compound	space group	case	method	remark	result
CaSc22TcSe24S24	P1	-	HSE06	-	theoretical band gap 1.14 eV
YPd	Pnma	(101) slab	r2SCAN	-	work function Φ 3.09 eV
gamma-copper(I) iodide	F-43m	-	HSE06+D3	-	net spin moment 0.00 μ_B/atom
Ru3Ga	Pmma	-	LDA	-	bulk modulus 297 GPa
AgNiVO4	P4122	-	r2SCAN	-	formation enthalpy -1.64 eV per atom
InGaF4	Pnma	(010) slab	r2SCAN	may be polar	surface energy γ 0.71 J/m2
cubic Laves phase ThMg2	-	hydrogen at an interstitial site (H_i)	r2SCAN	-	binding energy of a single interstitial H atom 0.51 eV; lattice volume expansion due to a single hydrogen interstitial 4.1 Å³; change in total magnetization of the cell upon insertion of one H atom 0.00 Bohr magnetons
Pd4Pt2Au3Bi	I4/mmm	-	r2SCAN+rVV10	-	formation enthalpy -0.11 eV per atom
Pd2GaGe	P21/m	(10-1) slab	r2SCAN	-	work function Φ 4.71 eV
Hg3ZnBeSe5	P1	-	r2SCAN+rVV10	-	volume per atom 24.6 Å³/atom
PtRuP8F24	R3m	-	HSE06+D3	-	theoretical fundamental gap including spin–orbit effects 2.26 eV; calculated density 3.05 g/cm3; energy relative to the most stable decomposition products 92 meV per atom
aluminum vanadate (AlVO4)	R-3	-	r2SCAN+rVV10	-	net spin moment 0.00 μ_B/atom
Na2Co5O10	P1	-	r2SCAN+U+rVV10	-	volume per atom 11.0 Å³/atom
Li2ZnGaAlS5	P21	-	HSE06	-	theoretical band gap 4.10 eV
Sc2CO	Fd-3m	(100) slab	r2SCAN	on (100), with the saddle 0.32 eV below the gas	dissociative adsorption barrier of gas-phase NH3 (r2SCAN) 0.00 eV
Y8Bi5Sn3Te24	Cm	-	r2SCAN+rVV10	-	net spin moment 0.00 μ_B/atom
TbIrSe3	Pnma	-	the study of doping limits (r2SCAN+rVV10, against HSE06's band edges)	-	VBM-referenced Fermi energy at the hole-doping limit -1.06 eV; depth of the n-type pinning level below the bottom of the conduction band 0.66 eV
Na2Ba2Te3	I213	-	r2SCAN+rVV10	-	formation enthalpy -1.55 eV per atom
LiAgGaAlO4	Pc	-	HSE06	-	volume per atom 12.0 Å³/atom
BiGeSe2I	R3m	-	r2SCAN+D4	-	calculated density 6.32 g/cm3; energy relative to the most stable decomposition products 55 meV per atom
CsHg2	Imma	-	r2SCAN+rVV10	-	calculated density 8.23 g/cm3; energy relative to the most stable decomposition products -20 meV per atom; atomization energy per atom 1.04 eV per atom; DOS at the Fermi level 0.62 per eV per atom
Ti2Re	I4/mmm	-	r2SCAN	-	formation enthalpy -0.32 eV per atom
CdAlO2	R-3m	-	r2SCAN+U	-	G 55 GPa; Young's modulus (Y) 147 GPa
LaPaO4	Fd-3m	ion: Cu, by: interstitial, directions: 1	r2SCAN (on a learned potential's structures, which DFT didn't relax again where its forces were small, with any size correction from that potential's own relaxations)	-	lowest energy barrier for long-range migration of interstitial Cu 2.40 eV
Ba3AlO3NHF	P212121	-	r2SCAN+rVV10	-	volume per atom 15.8 Å³/atom
Cu27Pb2Sn24Sb4	C2/m	(001) slab, slab: large	r2SCAN	-	hydrogen adsorption energy calculated with the r²SCAN functional 0.46 eV
WOS	R3m	-	HSE06	-	theoretical band gap 1.80 eV
Bi2Sc2In2S9	P21/m	-	HSE06	-	theoretical band gap 2.60 eV
CuV(PO4)2	P21/m	-	r2SCAN	-	formation enthalpy -2.15 eV per atom
TlMg7RhSn15O40	P1	(001) surface	r2SCAN	may be polar	surface energy γ 1.11 J/m2
antifluorite magnesium germanide	Fm-3m	(110) slab	r2SCAN	-	ΔE_ads of undissociated NH3 at the r²SCAN level -1.01 eV
Ag11Hg6Ge6SbS24	P1	-	r2SCANh	-	theoretical band gap 1.30 eV